elpasolite AlCs₂F₆K
functional: DFT-HSE06
cell volume per atom: 17.9 Å³ per atom

tetragonal AgAlS₄Si (I-4)
functional: DFT-r2SCAN
ΔEf: -0.84 eV per atom

tetragonal La₂MgO₄ (I4/mmm)
functional: DFT-r2SCAN
calculated density: 5.92 g/cc
energy above the lowest-energy combination of other phases: 133 meV per atom
E_coh: 6.34 eV per atom

hexagonal AuEuP (P6₃/mmc)
functional: DFT-r2SCAN
maximum on-site magnetic moment: 6.84 μB
volume magnetization μ0M: 1.24 T
Fermi-level spin polarization magnitude: 88 %
energy gain of the FM state over the most stable alternative spin configuration: 12 meV per magnetic atom